With r2SCAN, we obtain for PSc<sub>2</sub>Se (Pmmn) (in the unit cell of Sc<sub>2</sub>AsSe) an average nearest-neighbor distance of 2.646 Å and an average nearest-neighbor distance at the 6-coordinate P site of 2.658 Å. With r2SCAN, we obtain for Ag8Pb (I4/mmm) (on the lattice of Ag8Ga) an average nearest-neighbor distance of 2.814 Å and an average nearest-neighbor distance at the 12-coordinate Pb site of 2.940 Å. With r2SCAN, we obtain for NiPt (Amm2) (uniaxially strained by +1% along [001], zero transverse strain) an average nearest-neighbor distance of 2.585 Å, a minimum first-shell distance around Pt of 2.564 Å and a maximum distance from Pt to its first-shell neighbors of 2.840 Å. Calculations on Mo6SnPb (Pm-3) (+1.5% biaxial strain in the (001) plane, other dimensions held) with r2SCAN yield an average nearest-neighbor distance of 2.627 Å, a minimum first-shell distance around Sn of 2.867 Å and a maximum distance from Sn to its first-shell neighbors of 2.896 Å. Calculations on IrMo (Pnma) (uniaxially strained by -3% along [001], zero transverse strain) with r2SCAN yield an average nearest-neighbor distance of 2.687 Å, a minimum first-shell distance around Ir of 2.676 Å and a maximum distance from Ir to its first-shell neighbors of 2.787 Å. Calculations on Ge<sub>2</sub>TaV<sub>2</sub> (P4/mbm) (uniaxially strained by +2% along [100], zero transverse strain) with r2SCAN yield an average nearest-neighbor distance of 2.551 Å, a minimum first-shell distance around Ta of 2.631 Å and a maximum distance from Ta to its first-shell neighbors of 2.660 Å. With HSE06+D3, we obtain for Cl<sub>6</sub>Li<sub>2</sub>Ti (P-31m) (in the unit cell of Li<sub>2</sub>TiBr<sub>6</sub>) an average nearest-neighbor distance of 2.421 Å and an average nearest-neighbor distance at the 3-coordinate Cl site of 2.556 Å. Calculations on FeGaO<sub>4</sub> (P2<sub>1</sub>/c) (in the unit cell of RuGaO<sub>4</sub>) with r2SCAN yield an average nearest-neighbor distance of 1.885 Å and an average nearest-neighbor distance at the 6-coordinate Fe site of 1.901 Å. With r2SCAN+rVV10, we obtain for HfPt<sub>2</sub>S<sub>8</sub>Sn (P2/m) (in the unit cell of TiSnPt<sub>2</sub>S<sub>8</sub>) an average nearest-neighbor distance of 2.455 Å and an average nearest-neighbor distance at the 6-coordinate Hf site of 2.532 Å. Calculations on Hf<sub>2</sub>O (P-3m1) with r2SCAN (remark: doubtful: two programs disagree under PBEsol) yield an average nearest-neighbor distance of 2.298 Å, a unit-cell parameter c of 5.135 Å and an average nearest-neighbor distance at the 3-coordinate Hf site of 2.298 Å. Calculations on CdFO<sub>2</sub>Sb (P2<sub>1</sub>/m) (uniaxially strained by +2% along [010], zero transverse strain) with HSE06+D3 yield an average nearest-neighbor distance of 2.054 Å, a minimum first-shell distance around O of 1.962 Å and a maximum distance from O to its first-shell neighbors of 2.154 Å. Calculations on a two-dimensional structure of InSbSiTe<sub>4</sub> (in the unit cell of InSbGeTe<sub>4</sub>) with PBEsol yield an average nearest-neighbor distance of 2.901 Å, a geometric thickness (center to center of the outermost atoms) of 10.31 Å and an average nearest-neighbor distance at the 6-coordinate Si site of 2.885 Å. Calculations on PtSi<sub>4</sub>Ti<sub>2</sub>Zr (Pm) (+1.6% biaxial (001) strain at constant perpendicular cell length) with r2SCAN yield an average nearest-neighbor distance of 2.493 Å, a minimum first-shell distance around Ti of 2.560 Å and a maximum distance from Ti to its first-shell neighbors of 2.827 Å. With HSE06, we obtain for CdGaGeInN<sub>4</sub> (I-4) (uniaxially strained by -3% along [100], zero transverse strain) an average nearest-neighbor distance of 1.941 Å, a minimum first-shell distance around N of 1.847 Å and a maximum distance from N to its first-shell neighbors of 2.225 Å. With PBEsol, we obtain for As<sub>2</sub>MnO<sub>6</sub> (P-31m) (up-up-down magnetic order) an average nearest-neighbor distance of 1.891 Å. With r2SCAN, we obtain for Br<sub>6</sub>GaK (P1) (uniaxially strained by -3% along [001], zero transverse strain) an average nearest-neighbor distance of 2.493 Å, a minimum first-shell distance around K of 3.421 Å and a maximum distance from K to its first-shell neighbors of 3.710 Å.